Calculated properties

| Compound | Symmetry | Case | Theory | Remark | Result |
|---|---|---|---|---|---|
| indium gallium oxide (amorphous, 1 In per 1 Ga) | - | O atom (bonded to 3 Ga at 1.88 to 1.93 Å), non-defective cell, melt-quench realization 7 | HSE06 on r2SCAN geometries | such values missed their lab check; a learned potential made the glass | ¹⁷O C_Q 5.28 MHz |
| zincblende SiGe | F-43m, No. 216 | defect pair of Sb replacing Si and Sn replacing Ge, an ordered alloy, charge +1, atom: Ge with 3 Si at 2.38 to 2.39 Å and 1 Sb at 2.60 Å, 2.6 Å from the defect | PBEsol ΔSCF on r2SCAN geometries | such values missed their lab check; one k-point can split like atoms by about 0.3 eV | Ge 2p core-electron binding energy shift (ΔCEBE) relative to the pristine lattice 0.47 eV |
| β-silicon nitride | - | defect pair of Ge replacing Si and P replacing Si, M_tot = 1 μ_B at q = 0, M_tot = 0 μ_B at q = -1, metastable state at q = 0 | DFT-r2SCAN | one charge is never the lowest (negative U); it has rearranged away from the named sites; such energies were too low in their lab check | vertical excitation energy from the defect level to the CBM, initial charge state -1 4.41 eV; classical (Franck-Condon) emission energy for radiative hole capture at charge -1 0.58 eV |
| gaseous SeF3 | - | name: selenium trifluoride | binary-encounter-Bethe (BEB) theory on G0W0 levels//ωB97X-D3(BJ) | this method missed its lab check | peak total electron-impact ionisation cross-section 6.99 Å² |